- Hf2TiSe3S3 (space group No. 1): HSE06+D3(BJ) calculated band gap 0.72 eV
- Mg2Ge2PAs3 (space group No. 5): vdW-DF-cx formation energy -0.25 eV per atom
- Y3Rh2Ag intermetallic (space group No. 123): PBEsol resistivity times mean free path, ρλ (in the basal plane) 11.71 10⁻¹⁶ Ω m², resistivity times mean free path, ρλ (along c) 15.76 10⁻¹⁶ Ω m², Poisson's ratio (Hill average) 0.372, longitudinal speed of sound in a polycrystal 4.135 km/s, transverse speed of sound in a polycrystal 1.864 km/s, elastic Debye temperature 228.3 K
- Y2N (space group R-3m): HSE06+D3(BJ) density of states within about 0.2 eV of the Fermi level 0.633 states/eV per atom
- YNi3Cu2 intermetallic (space group No. 191): HSE06 elastic constant C33 254.3 GPa, elastic constant C44 58.89 GPa, Poisson's ratio (Hill average) 0.304, longitudinal speed of sound in a polycrystal 5.274 km/s, transverse speed of sound in a polycrystal 2.800 km/s, elastic Debye temperature 387.8 K
- Hg6ZnS2Se5 (space group R3m), +2.25% shear strain between [0001] and [1-100]: PET-MAD-S 1.6 (machine-learned potential) energy relative to the unstrained cell 0.575 meV/atom, shear stress 0.294 GPa
- Al4As3Sb (space group No. 38): LDA (remark: doubtful: it includes the strain energy of another functional's geometry) formation energy -0.35 eV per atom
- TaNbCo3Ni (space group R3m): r2SCAN formation energy -0.07 eV per atom
- Nb4Rh4SbP3 (space group No. 215): optB88-vdW density of states within about 0.4 eV of the Fermi level 0.914 states/eV per atom
- W2CSi (space group No. 25): LAK density of states within about 0.2 eV of the Fermi level 0.428 states/eV per atom, mean Fermi velocity 3.690 10⁵ m/s
- Y6In3PN2 (space group No. 12): PET-OMat-S (machine-learned potential) (remark: without LO-TO splitting) highest zone-center phonon 373 cm⁻¹
- TeSe2 (space group No. 5): SevenNet-l3i5+D3(BJ) (machine-learned potential) (remark: doubtful: it relaxed to a cell whose proportions differ from the given one's by over 8%; without LO-TO splitting) highest zone-center phonon 188 cm⁻¹
- Li2Ga2SSe3 (space group No. 5): PBEsol electron effective mass 0.25 electron masses
- BaSrMg4 intermetallic (space group No. 216): PET-OMAD-S (machine-learned potential) longitudinal speed of sound in a polycrystal 3.592 km/s, transverse speed of sound in a polycrystal 1.967 km/s, elastic Debye temperature 206.5 K
- Nb3Se2Te4 (space group P3m1), at 2 GPa: BEEF-vdW calculated band gap 0.00 eV
- BaCu2In intermetallic (space group No. 166), in the unit cell of BaPt2In: r²SCAN+rVV10 density of states within about 0.2 eV of the Fermi level 0.585 states/eV per atom, mean Fermi velocity 5.043 10⁵ m/s